Within BEEF-vdW on rev-vdW-DF2 geometries, an ordered monolayer of the thiol C8H18S (R-SH → RS* + ½ H2, R = octyl) on pristine tetragonal W₂N (001), isostructural with β-Mo₂N (coverage 5.46 molecules nm⁻², 1 per surface cell) (remark: this kind of calculation missed its lab check; such changes were mostly too negative) is found to have a coating-induced work function change of -0.76 eV.
the CF₃COOH/monoclinic HfO₂(1̄11) adsorption system, bare surface (coverage 0.76 per nm², reacted: split into C2O2F3 (on Hf) and H (on O), 1 O-H bond opened) was studied in r2SCAN+rVV10 (remark: not checked against measurements; other products may be lower), where its energy change on reactive adsorption of the gas-phase molecule (negative if exothermic) equals -3.11 eV.
Within HSE06, an interstitial Na atom in wurtzite GaN (charge state +1) is found to have an interatomic distance r between Na and its 4th–6th closest Ga atoms of 2.55 Å and a k_stretch(Na–Ga) for the 4th–6th nearest Ga of 3.8 eV/Å².
Within RPBE//rev-vdW-DF2, I atom transfer from adsorbed SiI₂CH₃ to the Si-terminated Mo₅Si₃(110) surface, leaving SiICH₃* (remark: not checked against measurements) is found to have a ΔE of reaction with adsorbates at infinite separation of -1.12 eV.
The reaction O-H* + InMe3 → O-InMe2* + CH4 (first ligand exchange) on SiO₂(101) in the α-cristobalite structure, with 2.4 trimethylsilyl ether (OSiMe3) groups and 2.4 OH per nm² (lateral cell size 1.63 nm²) was studied in transition-state theory on rev-vdW-DF2//r2SCAN+rVV10 (remark: r2SCAN+rVV10 missed its lab check on barriers), where its base-10 logarithm of the forward reaction rate constant (s⁻¹) from the adsorbed complex at 300 °C equals 7.7 and its base-10 logarithm of the forward reaction rate constant (s⁻¹) from the adsorbed complex at 400 °C equals 8.4.
a V_O–2F complex near the Al₂O₃/Ga-terminated GaAs(001) interface (0.1 Å into the amorphous Al2O3 from interface 1, the upper cation-terminated (001) face of GaAs against Al2O3) was studied in r²SCAN (remark: one site in one model; includes a wider rearrangement of the stack; a lower structure may be missing; not checked against measurements), where its energy change upon passivation, with atoms supplied by or released as F₂ molecules and the Fermi energy at the center of the GaAs bandgap (negative when exothermic) equals -7.30 eV and its passivation reaction energy (negative if exothermic) from 2 HF, releasing H2 (Fermi level at mid-gap of GaAs) equals -1.67 eV.
The reaction Hf* + 4 F* + 2 HCl(g) → Hf vacancy + HfF2Cl2(g) + 2 HF(g) at a top Hf atom (originally bonded to 6 F) on HfF₄(1̄11) (A = 1.78 nm² per surface cell) was studied in RPBE//r2SCAN+rVV10 (remark: r2SCAN+rVV10 missed its lab check on which materials etch), where its overall reaction energy per atom removed equals 1.59 eV.
Within DD-r2SCAN, a defect pair of a substitutional C impurity at the N site and a substitutional Mg impurity at the Si site in beta-Si₃N₄ [#176] (most stable geometry for each charge state) (remark: the supercell may bias an open shell's anisotropy; not checked against measurements) is found to have a rate of change of formation energy with (001) in-plane biaxial tensile strain at charge 0 of -382 meV/%, a minimum ∂E_form/∂ε over orientations, uniaxial tension along [100] with lateral relaxation, charge state 0 of -158 meV/% and a strain derivative of the defect formation energy for uniaxial stress along [100] (tensile strain positive), charge state 0, maximum over defect orientations of -42 meV/%.